Calculated properties

| formula | symmetry | method | volume [Å³/atom] |
|---|---|---|---|
| In2Al3AsBi4 | R3m | DFT-LDA | 31.2 |
| ZrNb$_{5}$C$_{6}$ | P4/mmm, No. 123 | r2SCAN meta-GGA | 11.5 |